First-principles data

GLLB-SC gives a two-dimensional crystal of PtSe₂ (+2.4% uniaxial strain in its plane, at right angles to a shortest lattice vector, other dimensions held) (remark: doubtful) a mean electron mass of 0.31 m_e.
GGA-PBEsol gives Li4Mg (C2/m) (+1.5% biaxial strain in the (001) plane) a density of states within about 0.2 eV of the Fermi level of 0.504 states/eV per atom, an energy relative to the unstrained cell of 0.683 meV/atom and a mean in-plane stress, positive in tension of 0.553 GPa.
GGA-PBE predicts that PbSiBi₂ (R3m, No. 160) has a volume of 38 Å³/atom.
GGA-PBEsol gives Pb₂CoZnO₄ (P4/mmm, No. 123) a density of states within about 0.2 eV of the Fermi level of 0.491 states/eV per atom, a spin polarisation near the Fermi level of -69.93 % and a largest spin moment on one atom of 1.756 μB.